Calculated properties

DFT-r2SCAN run on Ti3Rb2O7 in P21/m, no. 11 finished: b-axis electron effective mass = 1.7 m_e, effective mass of electrons at an angle of 4° to the crystallographic a axis = 30 m_e
DFT-r2SCAN run on AgLaF4 in P4/mmm, no. 123 finished: in-plane electron effective mass m*ab = 0.58 m_e, me* along c = 0.59 m_e
r2SCAN+rVV10 run on TlNa4Cl5 in Immm, no. 71 finished: conduction-band effective mass along a = 0.50 m_e, b-axis electron effective mass = 0.97 m_e
r2SCAN+rVV10 run on SbXe2F9 in Cc, no. 9 finished: electron effective mass along a direction 18° from the reciprocal axis c* = 1.2 m_e, b-axis electron effective mass = 2.3 m_e, effective mass of electrons at an angle of 18° to the crystallographic a axis = 5.6 m_e
r2SCAN+U run on ordered CeI1.5Cl1.5 in P-6, no. 174 finished: me* along c = 40 m_e
r2SCAN+rVV10 run on BP4S3Br3 in P21/m, no. 11 finished: effective mass mn* for electrons 3° away from the c axis = 1.6 m_e, b-axis electron effective mass = 3.4 m_e, effective mass of electrons at an angle of 3° to the normal of the (100) plane = 5.7 m_e
DFT-r2SCAN run on MoBa3O6 in P21/c, no. 14 finished: b-axis electron effective mass = 0.80 m_e, effective mass of electrons at an angle of 17° to the crystallographic a axis = 0.86 m_e, electron effective mass along a direction 17° from the reciprocal axis c* = 1.5 m_e
DFT-r2SCAN run on monazite NdPO4 finished: effective mass of electrons at an angle of 7° to the normal of the (100) plane = 0.79 m_e, effective mass mn* for electrons 7° away from the c axis = 2.7 m_e, b-axis electron effective mass = 3.6 m_e
r2SCAN+rVV10 run on GeBr2 in Cmce finished: conduction-band effective mass along a = 0.28 m_e, b-axis electron effective mass = 0.30 m_e, me* along c = 1.8 m_e
r2SCAN+U run on TiVP2O8 in P1, no. 1 finished: electron effective mass along a direction 6° from [110] = 21 m_e, electron effective mass along a direction 4° from [1−10] = 33 m_e
r2SCAN+rVV10 run on ordered Cs1.5Na0.5Te in Ibam, no. 72 finished: conduction-band effective mass along a = 0.26 m_e, b-axis electron effective mass = 0.32 m_e, me* along c = 0.35 m_e
r2SCAN+rVV10 run on RbPbPmCl6 in P-31c finished: in-plane electron effective mass m*ab = 8.3 m_e, me* along c = 7.8 m_e
r2SCAN+rVV10 run on Sn2Cu2Cl7 in C2/m, no. 12 finished: effective mass of electrons at an angle of 18° to the crystallographic a axis = 6.8 m_e, b-axis electron effective mass = 15 m_e, electron effective mass along a direction 18° from the reciprocal axis c* = 44 m_e
DFT-r2SCAN run on VO2F in Cc, no. 9 finished: effective electron mass m*e (∥ [101]) = 1.2 m_e, b-axis electron effective mass = 5.6 m_e
DFT-r2SCAN run on VNpRbO6 in C2, no. 5 finished: conduction-band effective mass along a = 3.6 m_e, b-axis electron effective mass = 3.8 m_e
r2SCAN+rVV10 run on CaBi2S4 in Cmcm finished: conduction-band effective mass along a = 0.16 m_e, b-axis electron effective mass = 0.31 m_e, me* along c = 1.3 m_e